DFT results

r2SCAN predicts that Ti$_{5}$NiZn$_{4}$ (P4/mmm) has a d ln M/d ln V of 1.38 and a hydrostatic bulk modulus of 120 GPa. r2SCAN predicts that ZrVIr (Amm2) has a ΔE$_{f}$ of -0.67 eV atom⁻¹.